KAgF$_{4}$ in I4/mcm
functional: r2SCAN meta-GGA
shear modulus μ: 10 GPa
Young's modulus E: 26 GPa

Pr2Co9B6 in R-3m
functional: DFT (PBE)
shear modulus μ: 98 GPa
Young's modulus E: 251 GPa

RbPt$_{3}$Hg$_{5}$ in P6/mmm
functional: r2SCAN meta-GGA
shear modulus μ: 26 GPa
Young's modulus E: 70 GPa

HfCo$_{2}$PH in Cmcm
functional: r2SCAN meta-GGA
shear modulus μ: 101 GPa
Young's modulus E: 265 GPa